Calculated properties

crystal	space group	method	V/N [Å3/atom]
Ni3HgBiS2	R-3m	PBEsol	16.5